Q: What does r2SCAN+rVV10 shifted to the HSE06 gap give for Zn(N3)2 (space group P21/c)?
A: The refractive index at 589 nm (at 19° from a) is 1.55, the refractive index at 589 nm (along b) is 2.04 and the refractive index at 589 nm (at 40° from c) is 2.19.

Q: What does r2SCAN shifted to the HSE06 gap give for trigonal Cs2RbKTe2O6 (space group P-3m1, #164)?
A: The refractive index at 589 nm (across c) is 1.79 and the refractive index at 589 nm (along c) is 1.70.